{"formula": "B5Mg2V", "sg": "R-3m, no. 166", "case": "(0001) surface", "xc": "DFT (r2SCAN)", "γ_surf [J m⁻²]": 1.02}
{"formula": "Ga2Ir2Sn", "sg": "P-4c2, no. 116", "case": "(112) surface", "xc": "DFT (r2SCAN)", "γ_surf [J m⁻²]": 1.49}
{"formula": "CsNO3", "sg": "P31", "case": "(21-30) surface", "xc": "r2SCAN+rVV10", "γ_surf [J m⁻²]": 0.29}
{"formula": "Hf2Ru4SiSn", "sg": "P4/mmm, no. 123", "case": "(112) surface", "xc": "DFT (r2SCAN)", "γ_surf [J m⁻²]": 2.21}
{"formula": "Ir2MgS4", "sg": "Fd-3m, no. 227", "case": "(110) surface", "xc": "DFT (r2SCAN)", "remark": "may be polar", "γ_surf [J m⁻²]": 1.30}
{"formula": "KTiO2(OH)·H2O", "sg": "P1", "case": "(210) surface", "xc": "DFT (r2SCAN)", "γ_surf [J m⁻²]": 0.26}
{"formula": "dolomite-type B2MgO6Sn", "case": "(01-12) surface", "xc": "DFT (r2SCAN)", "γ_surf [J m⁻²]": 1.11}
{"formula": "PRu2Tb", "sg": "Pnma, no. 62", "case": "(111) surface", "xc": "DFT (r2SCAN)", "remark": "perhaps lowered by a distortion", "γ_surf [J m⁻²]": 1.61}
{"formula": "ordered InSb0.25As0.75", "sg": "Pmn21, no. 31", "case": "(110) surface", "xc": "DFT (r2SCAN)", "γ_surf [J m⁻²]": 0.46}
{"formula": "HgZnBeTe3", "sg": "C2221", "case": "(510) surface", "xc": "r2SCAN+rVV10", "γ_surf [J m⁻²]": 0.47}
{"formula": "NbNi8", "sg": "I4/mmm, no. 139", "case": "(301) surface", "xc": "DFT-PBEsol", "γ_surf [J m⁻²]": 2.42}
{"formula": "Hg10GeTcSe4S8", "sg": "P1", "case": "(100) surface", "xc": "r2SCAN+rVV10", "γ_surf [J m⁻²]": 0.30}
{"formula": "NaSbSr", "sg": "P-62m, no. 189", "case": "(21-31) surface", "xc": "DFT (r2SCAN)", "remark": "may be polar", "γ_surf [J m⁻²]": 0.65}
{"formula": "Ge3Sc3Ti2", "sg": "Cmcm, no. 63", "case": "(041) surface", "xc": "DFT (r2SCAN)", "γ_surf [J m⁻²]": 1.36}
{"formula": "Nb2N3", "sg": "Fddd", "case": "(013) surface", "xc": "DFT (r2SCAN)", "γ_surf [J m⁻²]": 1.01}
{"formula": "Be3MgS6Zn2", "sg": "Pc, no. 7", "case": "(210) surface", "xc": "DFT (r2SCAN)", "γ_surf [J m⁻²]": 0.54}